{"formula": "Au5Ta3Mg4", "sg": "P4/mmm", "xc": "DFT-r2SCAN", "bulk modulus [GPa]": 117}
{"formula": "VBO4", "sg": "I4_1/amd", "xc": "DFT-r2SCAN", "bulk modulus [GPa]": 280}
{"formula": "Al11Mg4Ge4BN20", "sg": "P1", "xc": "DFT-r2SCAN", "bulk modulus [GPa]": 194}
{"formula": "W2TaGeSi5", "sg": "I4mm", "xc": "DFT-r2SCAN", "bulk modulus [GPa]": 212}
{"formula": "BeHgTe2", "sg": "Pna2_1", "xc": "r2SCAN+rVV10", "bulk modulus [GPa]": 51}
{"formula": "Zr2CoNiGeSb", "sg": "P21/m", "xc": "DFT-r2SCAN", "bulk modulus [GPa]": 143}
{"formula": "Heusler InCu2Dy", "xc": "DFT-r2SCAN", "bulk modulus [GPa]": 97}
{"formula": "GaTlO2", "sg": "C2", "xc": "r2SCAN+rVV10", "bulk modulus [GPa]": 72}
{"formula": "Rh3In3Ge4", "sg": "Im-3m", "xc": "DFT-r2SCAN", "bulk modulus [GPa]": 115}
{"formula": "GaKO2", "sg": "Pna2_1", "xc": "DFT-r2SCAN", "bulk modulus [GPa]": 69}
{"formula": "SmBiV2W2O12", "sg": "P21", "xc": "r2SCAN+U", "bulk modulus [GPa]": 157}
{"formula": "Cd8SbAsP2I4", "sg": "P1", "xc": "r2SCAN+rVV10", "bulk modulus [GPa]": 31}
{"formula": "NbHf6N7", "sg": "R3m", "xc": "DFT-r2SCAN", "bulk modulus [GPa]": 280}
{"formula": "K5Li2Te2", "sg": "P4/nmm", "xc": "DFT-r2SCAN", "bulk modulus [GPa]": 7}
{"formula": "AlTlSe3", "sg": "Cc", "xc": "r2SCAN+rVV10", "bulk modulus [GPa]": 29}
{"formula": "Li5AgP2O8", "sg": "Pm", "xc": "DFT-r2SCAN", "bulk modulus [GPa]": 75}
{"formula": "Be7C2N2", "sg": "P-4m2", "xc": "DFT-r2SCAN", "bulk modulus [GPa]": 202}
{"formula": "fluorite-type SrF2", "xc": "r2SCAN+rVV10", "bulk modulus [GPa]": 77, "expt.": "bulk modulus = 69.87 GPa (fluorite, single crystal, from stiffness constants)"}
{"formula": "Ru2Tl2O7", "sg": "Fd-3m", "xc": "DFT-r2SCAN", "bulk modulus [GPa]": 174}
{"formula": "La2LuYTi4O10S4", "sg": "Amm2", "xc": "DFT-r2SCAN", "bulk modulus [GPa]": 134}
{"formula": "SF7B", "sg": "Pnma", "xc": "r2SCAN+rVV10", "bulk modulus [GPa]": 15}
{"formula": "NiAs-type ScTe", "sg": "P6_3/mmc", "xc": "DFT-PBEsol", "bulk modulus [GPa]": 71}
{"formula": "Ag3Y", "sg": "Pmmn", "xc": "DFT-r2SCAN", "bulk modulus [GPa]": 85}
{"formula": "Bi8SnSe", "sg": "I4", "xc": "r2SCAN+rVV10", "bulk modulus [GPa]": 40}